Computed values

| Crystal | Symmetry | System | Method | Remark | Result |
|---|---|---|---|---|---|
| Au4Zn3 | I4/mmm | - | r2SCAN | - | crystal density 14.35 g cm⁻³; mean NN distance 2.694 Å; a-axis lattice constant 3.394 Å; lattice constant c 19.77 Å; mean Zn-site bond distance (CN = 10) 2.769 Å |
| L12 VPd3 | - | (111) in-plane biaxial strain of +0.8% | HSE06 | not the ground state; without LO-TO splitting | highest optical phonon frequency at Γ 196 1/cm |
| Mg5 S4 Se1 | No. 160 | - | PBEsol | - | volume 23 Å³ per atom |
| Br6 Ca2 In1 K1 | No. 146 | - | HSE06 | - | computed smallest valence-to-conduction band gap at the same k-point 4.408 eV |
| Ru2 Sb2 Y1 | No. 139 | - | r2SCAN | - | DOS within ~0.2 eV of E_F 0.412 states/eV per atom; orientationally averaged unscreened plasma frequency 3.774 eV; Drude plasma frequency for light polarized in the basal plane 3.047 eV; ħω_p,c 4.916 eV; (ρλ)_avg over directions 19.57 10⁻¹⁶ Ω m²; basal-plane resistivity scaling figure of merit (ρ_0λ) 26.47 10⁻¹⁶ Ω m² |
| Ca1 Cu4 Zn2 | No. 139 | - | PBEsol | - | lowest Γ-point phonon frequency excluding acoustic modes (imaginary reported as negative) 97.76 1/cm; phonon contribution to the basal-plane electrical resistivity at room temperature 10.47 uOhm cm; c-axis resistivity due to electron-phonon scattering at room temperature 11.13 uOhm cm; λ_ep 0.310; conduction-electron mean free path at room temperature 11.60 nm |
| BaPtZn3 | I4mm | - | PET-OMAD-S (machine-learned potential) | - | Voigt–Reuss–Hill shear modulus 19.89 GPa; polycrystalline Young's modulus (Hill) 53.86 GPa; elastic constant C11 90.41 GPa; elastic constant C12 34.59 GPa; elastic constant C13 54.71 GPa; elastic constant C33 86.12 GPa |
| Ca2 Ge2 Ni1 Pt1 | No. 115 | - | PET-OMat-S (machine-learned potential) | - | volume 21 Å³ per atom |